formula  space group  system  method  calculated band gap [eV]  experiment
Hf2ZrGe2  P4/mbm, #127  -  r2SCAN meta-GGA  0.00  -
VSi2C3  Cmc21, #36  -  TM  0.00  -
GaAlNBi  P3m1, #156  in the GaAlNSb lattice  HSE06 hybrid DFT  0.00  -
NbSi2  P6/mmm, #191  -  r2SCAN meta-GGA  0.00  NbSi2 (phase not stated): band gap 0 eV (metallic, no gap)
Hf2NiSi2  C2/m, #12  (001) in-plane biaxial strain of -1.2%  r2SCAN meta-GGA  0.00  -
TiCoNi2Ge2  P4mm  -  HSE06 hybrid DFT  0.00  -
In6P4AsSb  P3m1  at 6 GPa  mBEEF  0.00  -
C6H4F4Br2N2  P-1, #2  in the C6H4F4I2N2 lattice  HSE06+D3  4.87  -
La3YAu4Pb4  C2/m  -  r2SCAN+SOC  0.00  -
In5CN4  I4/m, #87  (110) in-plane biaxial strain of +2.25%, no out-of-plane cell relaxation  r2SCAN meta-GGA  0.00  -
Ba5Sn  P4/mmm  -  HSE06 hybrid DFT  0.00  -
Y2CuO4  I4/mmm, #139  in the Ce2CuO4 lattice  PBEsol+SOC  0.00  -
CrAlF6  R-3, #148  -  WC  2.06  -
ZrPdSi  Pnma, #62  (001) in-plane biaxial strain of +4.5%  r2SCAN+D3(BJ)  0.00  -
Pd4AuCuSn4  Pm, #6  ε = +3.6% along [010], all other strain components zero  DFT (PBEsol)  0.00  -
Nb3VCr2Co2  Pmm2, #25  -  HSE06 hybrid DFT  0.00  -